Computed values

CoAgAl$_{2}$ (Fm$\bar{3}$m), P = 7.5 GPa by r²SCAN -> computed E$_{gap}$ 0.00 eV